Computed values

At the GGA-PBEsol level, La₂CuAl₃ intermetallic (Cm, #8) shows a DOS near EF (about ±0.2 eV) of 0.482 states/eV per atom, a Hill-averaged shear modulus GH of 39.90 GPa, a Young's modulus E in the Hill approximation of 98.00 GPa, an orientationally averaged unscreened plasma frequency of 2.162 eV, an orientationally averaged ρλ figure of merit of 37.02 10⁻¹⁶ Ω m² and a Poisson's ratio (Voigt–Reuss–Hill average) of 0.228. At the r²SCAN level, ordered In₀.₅Al₀.₅Sb (P4̄m2, #115) (-0.8% biaxial strain in the (001) plane) (remark: without LO-TO splitting) shows a highest Γ-point phonon frequency of 327 1/cm. At the PET-OMAD-S (machine-learned potential) level, La2ZrScGe2 (Immm) (at 2 GPa) (remark: without LO-TO splitting) shows a highest Γ-point phonon frequency of 237 1/cm. At the AM05 level, tin copper germanide (SnCuGe) (F4̄3m, #216) (remark: without LO-TO splitting) shows a highest Γ-point phonon frequency of 169 1/cm.